The (1 -1 2) surface of MnCo3La4O12 (space group P-1, No. 2) (4 O termination above O) was studied in r²SCAN, where its WF equals 4.89 eV.

Within r²SCAN, the (110) surface of La2NiRh2 (space group Cmce) (ending in Ni over LaRh) is found to have a WF of 3.19 eV.

Within r²SCAN, the (0 0 1) surface of AuSrSi3 (space group I4mm, No. 107) (Au termination above 2 Si) is found to have a WF of 4.58 eV.

Within r²SCAN, the (1 0 0) surface of Rh2Sr (space group Fd-3m, No. 227) (a half-occupied layer of Rh termination above Sr) is found to have a WF of 3.17 eV.

The (0 0 1) surface of Ti11Se4 (space group C2/m, No. 12) (2 Ti termination above Se) was studied in r²SCAN, where its WF equals 3.83 eV.

The (011) surface of W2CoB2 (space group Immm) (ending in WB over WB) was studied in r²SCAN, where its WF equals 4.13 eV.

Within r²SCAN, the (0 0 1) surface of Sn3Ge (space group P-4m2, No. 115) (Sn termination above Ge) is found to have a WF of 4.36 eV.

The (2 1 0) surface of Ga4SbAs3 (space group P-43m, No. 215) (a half-occupied layer of Ga termination above SbAs) was studied in r2SCAN+rVV10, where its WF equals 4.11 eV.

The (10-11) surface of Sc2AsSe (space group P63/mmc, No. 194) (Se termination above Sc and As) was studied in r²SCAN, where its WF equals 3.71 eV.

Within r²SCAN, the (2 0 -1) surface of Ag2LaF6 (space group C2/m, No. 12) (F termination above Ag, F and F) is found to have a WF of 6.45 eV.

The (3 1 1) surface of Ti7AlN8 (space group Fm-3m, No. 225) (a half-occupied layer of N termination above 4 Ti) was studied in r²SCAN, where its WF equals 3.89 eV.

Within r²SCAN, the (10-11) surface of Al3Th (space group P63/mmc, No. 194) (2 Al termination above Th) is found to have a WF of 3.97 eV.

Within r²SCAN, the (10-10) surface of Pt2ScLaSi2 (space group P-3m1, No. 164) (a half-occupied layer of LaSc termination above PtSi) is found to have a WF of 2.37 eV.

Within r²SCAN, the (0 1 0) surface of Co4HfSc3 (space group Pmmm, No. 47) (ScHfCo2 termination above Sc2Co2) is found to have a WF of 4.19 eV.

Within r²SCAN, the (1 0 1) surface of LuBa2O4 (space group I4/mmm, No. 139) (a half-occupied layer of O termination above Ba) is found to have a WF of 3.65 eV.

Within r²SCAN, the (1 0 1) surface of Cu4Ti2Sc (space group I4/mmm, No. 139) (Cu termination above Ti) is found to have a WF of 3.93 eV.

The (0 0 1) surface of Ga2Co3Mn (space group Cmmm, No. 65) (MnGa2 termination above 3 Co) was studied in r²SCAN, where its WF equals 3.71 eV.

Within r²SCAN, the (1 1 1) surface of Al3Hf2 (space group Fdd2, No. 43) (Al termination above Al and Hf) is found to have a WF of 4.23 eV.

Within r²SCAN, the (1 0 0) surface of Mo3W (space group C2/m, No. 12) (Mo3W termination above Mo3W) is found to have a WF of 4.64 eV.

Within r²SCAN, the (1 0 0) surface of InSc6S4 (space group Cmcm, No. 63) (InSc6S4 termination above InSc6S4) is found to have a WF of 2.98 eV.

Within r²SCAN, the (10-11) surface of Nb2Zn3Al (space group R-3m) (ending in Zn2Al over Nb) is found to have a WF of 4.58 eV.

Within r²SCAN, the (1 1 0) surface of RhNi4Nb (space group F-43m, No. 216) (2 Ni termination above NbNi2Rh) is found to have a WF of 4.35 eV.

Within r²SCAN, the (0001) surface of ZnNiLa (space group P-62m, No. 189) (La3Ni termination above Ni2Zn3) is found to have a WF of 2.78 eV.

Within r²SCAN, the (11-21) surface of SnRhZr (space group P-62m, No. 189) (a half-occupied layer of Rh termination above 2 Rh) is found to have a WF of 3.98 eV.